We ran DFT (r2SCAN) on cubic La$_{6}$MgIn (Fm-3m, cubic) and found that its volume is 33.2 Å³ per atom.
When orthorhombic V$_{3}$BC (Cmcm, orthorhombic) is calculated with DFT (r2SCAN), the volume is 10.1 Å³ per atom.
When K2NiF4-type Rb$_{2}$NiF$_{4}$ is calculated with r2SCAN+rVV10, the volume is 16.0 Å³ per atom.
When MnTiO4 (P-421m) is calculated with r2SCAN+U, the volume is 9.9 Å³ per atom.
We ran r2SCAN+rVV10 on RbCo2GeO6 (P312) and found that its volume is 13.7 Å³ per atom.
We ran DFT (r2SCAN) on Heusler Ru$_{2}$MnSn and found that its volume is 14.9 Å³ per atom.
We ran DFT (r2SCAN) on cubic Mn$_{2}$Co$_{3}$CuAl$_{2}$ (Pn-3m, cubic) and found that its volume is 11.9 Å³ per atom.
We ran DFT (PBE) on monoclinic Hf$_{3}$GeO$_{8}$ (P2, monoclinic) and found that its volume is 11.7 Å³ per atom.
When tetragonal Li$_{3}$Fe$_{5}$S$_{8}$ (P-4, tetragonal) is calculated with DFT (r2SCAN), the volume is 19.4 Å³ per atom.
When monoclinic KLiB$_{2}$O$_{4}$ (P2$_{1}$, monoclinic) is calculated with hybrid DFT (HSE06), the volume is 13.2 Å³ per atom.
We ran DFT (r2SCAN) on Mn4FeCo2 (P4/nmm) and found that its volume is 12.5 Å³ per atom.
When orthorhombic Th$_{2}$OsSi$_{3}$ (Fmmm, orthorhombic) is calculated with DFT (r2SCAN), the volume is 20.7 Å³ per atom.
When rhombohedral trifluorophosphine oxide (R3m, rhombohedral) is calculated with r2SCAN+D4, the volume is 15.7 Å³ per atom.
We ran hybrid DFT (HSE06) on tetragonal LuScF$_{6}$ (I-4m2, tetragonal) and found that its volume is 17.1 Å³ per atom.
When 2H-SnS2 (P-3m1) is calculated with DFT (r2SCAN), the volume is 24.4 Å³ per atom.
When monoclinic NaBeSbF$_{6}$ (P2$_{1}$, monoclinic) is calculated with DFT (r2SCAN), the volume is 14.6 Å³ per atom.